tetragonal NbCr$_{2}$Ni$_{9}$ [P4/mmm, No. 123] by r2SCAN -> reflectivity at 450 nm 65 %, reflectivity at 550 nm 65 %, reflectivity at 633 nm 64 %, reflectivity at 650 nm 63 %
Ba3Sb2(PO4)4 [C2/c] by r2SCAN shifted to the HSE06 gap -> photon energy hν at the 1 per micron onset of direct absorption 5.56 eV, computed onset–gap separation (E$_{onset}$ − E$_{gap}$) 0.09 eV, photon energy hν at the 10 per micron onset of direct absorption 5.76 eV, direct absorption coefficient at 589 nm 0.00 per μm, ideal solar cell efficiency η (thickness L = 0.5 μm, direct absorption) 0.0 %
Y2Si3O3N4 [P-421m] by r2SCAN -> band gap pressure coefficient 8.7 meV/GPa, computed V(dE_g/dV) -1.49 eV, computed derivative of the smallest direct gap with respect to ln V -2.11 eV, bulk modulus 170 GPa
tetragonal MgHfRhIn [P4mm, No. 99] by r2SCAN -> interband ε$_{2}$ at 0.5 eV 38, interband ε$_{2}$ at 0.75 eV 42, interband ε$_{2}$ at 1 eV 35, interband ε$_{2}$ at 1.25 eV 28, interband ε$_{2}$ at 1.5 eV 24, interband ε$_{2}$ at 2 eV 28
tetragonal CaMnRhSi$_{2}$ [I-4m2, No. 119] by r2SCAN -> CIE L* 76, a* coordinate in CIELAB color space -1, yellowness (b*) 6, C* 6
tetragonal IrPtAl$_{2}$ [P4/mmm, No. 123] by r2SCAN -> 400–700 nm absorption cross section per volume of a sphere in water in the small-particle limit 22 μm²/μm³, 700–1350 nm absorption cross section per volume of a sphere in water in the small-particle limit 5.9 μm²/μm³
tetragonal LaCu$_{2}$Ag$_{2}$ [I4/mmm, No. 139] by r2SCAN -> Re ε$_{r}$ at 633 nm wavelength -9.8, absorptive part ε$_{2}$ of the complex permittivity for 633 nm light 8.9
monoclinic Ba$_{2}$EuCl$_{7}$ [P2$_{1}$/c, No. 14] by r2SCAN+rVV10 -> μ_0M_s 0.25 T
tetragonal La$_{3}$Si$_{6}$N$_{11}$ [P4bm, No. 100] by r2SCAN -> VB1–VB2 splitting 0.12 eV
cubic Rb$_{2}$HgCdF$_{6}$ [Fm-3m, No. 225] by r2SCAN -> enthalpy of formation -2.44 eV atom⁻¹
NiAuSb4 [P21/c] by r2SCAN -> Ni 3d partial density of states at the Fermi level per eV per Ni atom 0.56, Au 5d partial density of states at the Fermi level per eV per Au atom 0.16, Sb 5s partial density of states at the Fermi level per eV per Sb atom 0.077, Sb 5p partial density of states at the Fermi level per eV per Sb atom 0.43
trigonal La$_{3}$Se$_{2}$S [P-3m1, No. 164] by r2SCAN+rVV10 -> CIE L* 58, a* coordinate in CIELAB color space 16, yellowness (b*) 13, C* 21
tetragonal La$_{2}$Rh$_{3}$AgSb$_{4}$ [P-4m2, No. 115] by r2SCAN -> electronic density of states N(E$_{F}$) with SO coupling 0.42 per eV per atom
Rb4CoH6 [Im-3m] by r2SCAN -> interband ε$_{2}$ at 3 eV 0.09, interband ε$_{2}$ at 5 eV 0.67
cubic Ca$_{4}$MgPt [F-43m, No. 216] by r2SCAN -> ⟨V$_{Bader}$⟩(Ca) 19.6 Å3, ⟨V$_{Bader}$⟩(Mg) 53.4 Å3, ⟨V$_{Bader}$⟩(Pt) 54.4 Å3
SrScPt2Ga [I-4m2] by r2SCAN -> electric field gradient V$_{zz}$ at Sr 7.78 ×10²¹ V/m², quadrupole asymmetry parameter for strontium 0.00, absolute value of the nuclear quadrupole coupling constant of strontium 57.4 MHz, max. NQR freq. (Sr) 9.56 MHz, electric field gradient V$_{zz}$ at Sc 2.29 ×10²¹ V/m², quadrupole asymmetry parameter for scandium 0.00